First-principles data

## clean α-Al2O3(0001) surface, ordered monolayer of the carboxylic acid C8H8O2 (R-COOH → RCOO* + H*, R = benzyl, H* on a surface anion)
BEEF-vdW on rev-vdW-DF2 geometries results
remark: not checked against measurements; a small difference, which magnifies errors; at one density or more, includes a rearrangement of the surface
differential reaction energy per molecule from 3.41 to 5.11 molecules/nm² (negative = favorable): -1.8 eV

## monoclinic HfO2, Se_O center, charge +1, spin 1/2, on the O site with 3 Hf at a mean 2.08 Å, about C1 symmetry, nucleus: O with 4 Hf at 2.17 to 2.27 Å, 2.81 Å from the atom with the most spin
HSE06 results
remark: this charge is never the stable one
isotropic hyperfine parameter a for ¹⁷O: -26.6 MHz
¹⁷O anisotropic HFCC A_aniso (A∥ = A_iso + 2A_aniso): -9.50 MHz
quadrupolar coupling constant χ of oxygen-17: -0.61 MHz
EFG asymmetry parameter η: 0.37
integrated spin magnetization in the atom's Voronoi volume: 0.065 electrons
atomic s spin population ρs (PAW sphere): 0.003 electrons

## zircon (ZrSiO4), Al_Si-F_O associate, most stable configuration of each charge state
DD-r2SCAN results
remark: the supercell may bias an open shell's anisotropy; not checked against measurements
biaxial strain coefficient of the formation energy ((001) plane, tensile strain positive) in charge state +1, Fermi energy at the valence-band maximum: -54 meV/%
dE_f/dε for uniaxial stress ∥ [100] (ε > 0 in tension, q = +1, EF = E_VBM, min. over orientations): -34 meV/%
upper limit over orientations of the formation energy vs. tensile strain slope, uniaxial stress along [100], charge +1, Fermi energy at the valence band edge: -17 meV/%

## a-GaZnO (Ga:Zn = 1:5), Zn atom (neighbours O at 1.89, 1.92, 1.97 and 2.03 Å; nearest metal Zn at 2.81 Å), pristine, quenched model 3
r2SCAN ΔSCF results
remark: not checked against measurements; a learned potential made the glass
core-electron binding energy shift ΔCEBE of Zn 2p from the Zn mean in the defect-free film: -0.69 eV

## Al(CH3)3 adsorbed on the Mo(321) surface precovered with 5.4 × 10^14 I atoms/cm², periodic surface cell of 1.11 square nanometres
r2SCAN+rVV10//rev-vdW-DF2 results
remark: the same calculation in rev-vdW-DF2 missed its lab check on clean surfaces; the layer rearranges into a higher form than its reference, and a lower one may exist; an adsorbed state may be short-lived
adsorption energy E_ads (negative = bound): -0.97 eV
ΔE_ads relative to the clean surface (positive = weaker adsorption): 1.87 eV

## single Nb atom on free-standing graphene with a divacancy co-doped by N and O alternating over its 4 rim sites, at the first-order saddle point of the penetration path
r2SCAN+rVV10 results
distance from the sheet's mid-plane: 0.46 Å
Bader charge of Nb: 1.83 e
minimum Nb–O distance: 1.84 Å
minimum Nb–N distance: 2.07 Å
minimum Nb–C distance: 2.25 Å
deformation energy, E_def, of the 2D sheet: 5.47 eV

## 4H-SiC (P63mc), Cl on C's site next to Mg on Si's site, in its lowest form at each charge
r2SCAN results
remark: not checked against measurements
defect relaxation volume in charge state -1 at EF = E_VBM: 17.9 Å^3
charge-state -1 relaxation volume, Fermi level pinned to the conduction band edge: 17.6 Å^3
biaxial strain coefficient of the formation energy ((001) plane, tensile strain positive) in charge state -1, Fermi energy at the valence-band maximum: -440 meV/%
dE_f/dε for uniaxial stress ∥ [100] (ε > 0 in tension, q = -1, EF = E_VBM, min. over orientations): -235 meV/%
upper limit over orientations of the formation energy vs. tensile strain slope, uniaxial stress along [100], charge -1, Fermi energy at the valence band edge: -134 meV/%

## Al3InP4 (P-43m, No. 215), Ti_In center, atomically ordered alloy
r2SCAN with HSE06 band edges results
remark: less sure for a partly filled d or f shell; the host's gap may be too narrow; this method missed its lab check
(+/0) thermodynamic transition level above the valence band edge: 1.23 eV
donor ionization energy (+/0): 1.18 eV
acceptor ionization energy (0/-): 2.05 eV
(0/-) thermodynamic transition level below the conduction band edge: 0.35 eV